Simulation summary

Within DD-PBE0 on HSE06 geometries, Lu on Hf's site next to Lu on Hf's site in monoclinic HfO2 in P21/c (charge -1, spin 1/2, about C1 symmetry, nucleus: Lu with 7 O at 2.15 to 2.32 Å, part of the defect, 2.3 Å from the atom with the most spin) (remark: this charge is never the stable one; the isotropic part lacks core polarization) is found to have a ¹⁷⁵Lu isotropic hyperfine parameter a of -28.8 MHz and an anisotropic ¹⁷⁵Lu hyperfine constant b (A∥ = a + 2b) of -0.67 MHz.